DFT results

With r²SCAN, we obtain for Ba2In2O5 (Ima2) (+1% uniaxial strain along [010]) an E_strained − E_unstrained of 0.440 meV per atom and an applied uniaxial stress (σ > 0 for tension) of 0.999 GPa.

With PET-MAD-S 1.6 (machine-learned potential), we obtain for WMoGeSi3 (P4mm) ((001) biaxial strain, ε = +2.25%) an E_strained − E_unstrained of 17.98 meV per atom and a mean in-plane stress σ∥ (positive = tensile) of 9.175 GPa.